First-principles data

r2SCAN meta-GGA run on La12Ir6Sn [Im-3] finished: reflectivity at 450 nm = 48 %, reflectivity at 550 nm = 51 %, reflectivity at 633 nm = 55 %, reflectivity at 650 nm = 56 %
r2SCAN meta-GGA run on Sc4PdCu2Zn [R-3m] finished: reflectivity at 450 nm = 33 %, reflectivity at 550 nm = 40 %, reflectivity at 633 nm = 45 %, reflectivity at 650 nm = 47 %
r2SCAN meta-GGA run on Sr2GeN2 [P42/mbc] finished: reflectivity at 450 nm = 25 %, reflectivity at 550 nm = 21 %, reflectivity at 633 nm = 20 %, reflectivity at 650 nm = 20 %
r2SCAN meta-GGA run on SnAu6Sb [I4/mmm, tetragonal] finished: reflectivity at 450 nm = 66 %, reflectivity at 550 nm = 68 %, reflectivity at 633 nm = 68 %, reflectivity at 650 nm = 69 %